Calculated properties

Formula  Method  Remark  Shortest P–Ru bond length between adsorbate and surface [Å]  P-H bond length of the adsorbed species [Å]
PH3 adsorbed on Ru(0001)  rev-vdW-DF2  some starts fell apart, so it may be short-lived  2.31  1.42